First-principles data

crystal  method  remark  W-Br bond length in the transition state (breaking bond) [Å]  TS imaginary mode frequency with a frozen slab (absolute value) [1/cm]  q_ads(TS), net Bader charge [e]  ZPE(TS) − ZPE(reactant state) [eV]
elementary step WOBr3* + * → WOBr2* + Br* on W(110)  rev-vdW-DF2  the barrier may be too low, as DFT didn't follow the whole path; the path may not begin at the reactant's pose; DFT didn't follow the whole path  2.78  12  -1.55  -0.01
the reaction WBr5* → WBr4* + Br* on Si-terminated tetragonal WSi2(112)  rev-vdW-DF2  the barrier may be too low, as DFT didn't follow the whole path  3.55  32  -1.41  -0.01